With DD-PBE0 on HSE06 geometries, we obtain for the Li-Y pair (Li<sub>Al</sub>–Y<sub>Al</sub>) in wurtzite aluminium nitride (charge -1, spin 1/2, about Cs symmetry, nucleus: N with 3 Al at 1.82 to 1.84 Å and 1 Li at 1.95 Å, 3.08 Å from the atom with the most spin, mean of 2 alike) (remark: the sign means little, as η is near 1) a quadrupolar coupling constant C<sub>Q</sub> for nitrogen-14 of -0.54 MHz.